Calculated properties

According to r2SCAN meta-GGA, Cu3MoO3 [Amm2] has a mean atomic volume of 13.0 A^3/atom.
According to r2SCAN meta-GGA, YSrO2 [Fd-3m] has a mean atomic volume of 15.2 A^3/atom.